Formula; System; Method; Remark; Oxygen-17 quadrupolar coupling C_Q [MHz]
amorphous form of InGaZnO4; "O atom (bonded to 1 Ga and 2 Zn; to 1 Ga and 3 Zn without the defect; 2.48 Å from the defect) at an O vacancy (charge +2; the missing O was bonded to 1 In, 2 Ga and 1 Zn; nearest metals In at 2.3 Å, Zn at 2.3 Å, Ga at 2.4 Å, Ga at 2.7 Å and Ga at 2.9 Å)"; LAK on r2SCAN geometries; "such values missed their lab check; a learned potential made the glass; includes a lasting rearrangement of the glass; the sign means little, as η is near 1"; -3.07